First-principles data

We ran PBEsol on HSE06 geometries on the complex formed by In on a lattice site and a C interstitial in diamond cubic silicon (charge 0, spin 1/2, about Cs symmetry, nucleus: Si with 1 C at 1.83 Å, 3 Si at 2.33 to 2.48 Å and 1 In at 2.74 Å, 1.83 Å from the atom with the most spin) (remark: sensitive to the k-mesh; rough, as it's sensitive to the k-mesh; the isotropic part lacks core polarization) and found that its isotropic ²⁹Si hyperfine coupling a is 13.4 MHz and its axial ²⁹Si hyperfine coupling b (A∥ = a + 2b) is 0.09 MHz.

When the complex formed by a C dopant on a N site and a P dopant on a Si site in β-silicon nitride (space group P6₃/m) (charge -1, spin 1/2, on the N site with 3 Si at a mean 1.74 Å, about Cs symmetry, nucleus: Si with 4 N at 1.74 to 1.77 Å, 3.02 Å from the atom with the most spin) is calculated with PBEsol on HSE06 geometries (remark: this charge is never the stable one; the isotropic part lacks core polarization), the isotropic ²⁹Si hyperfine coupling a is -34.6 MHz and the axial ²⁹Si hyperfine coupling b (A∥ = a + 2b) is -1.08 MHz.

When a Cr dopant on a Si site in 4H-silicon carbide (4H polytype, charge 0, spin 1, on the quasi-cubic site of Si, about C3v symmetry, nucleus: Si with 4 C at 1.88 to 1.90 Å, 3.12 Å from the atom with the most spin, mean of 3 alike) is calculated with DD-PBE0 on HSE06 geometries (remark: the isotropic part lacks core polarization), the isotropic ²⁹Si hyperfine coupling a is -13.8 MHz and the axial ²⁹Si hyperfine coupling b (A∥ = a + 2b) is -1.14 MHz.